DFT results

According to harmonic transition-state theory on RPBE//rev-vdW-DF2, the reaction Al(C2H5)* → Al* + C2H5* on Al/Cu-terminated η2-CuAl(001) (axes b < c < a) has a decadic logarithm of the forward rate coefficient in s⁻¹ at 200 °C of 5.4, a decadic logarithm of the forward rate coefficient in s⁻¹ at 300 °C of 6.5, a decadic logarithm of the forward rate coefficient in s⁻¹ at 400 °C of 7.3 and a log₁₀(k_−1/s⁻¹), reverse step, per site with θ = 1 for each reacting adsorbate, T = 300 °C of 6.9.

At the PBEsol on HSE06 geometries level, Ca on Ga's site next to a vacancy of O in beta-Ga2O3 (C2/m) (charge +2, spin 1/2, on the Ga site with 4 O at a mean 1.84 Å and the O site with 3 Ga at a mean 1.91 Å, about C1 symmetry, nucleus: O with 3 Ga at 1.85 to 1.99 Å, 2.58 Å from the atom with the most spin) shows an isotropic ¹⁷O hyperfine constant A_iso of -18.5 MHz, a ¹⁷O dipolar hyperfine coupling T (A∥ = a_iso + 2T) of -28.6 MHz, a CQ(¹⁷O) of 2.49 MHz and a local spin population from Voronoi analysis of 0.179 electrons.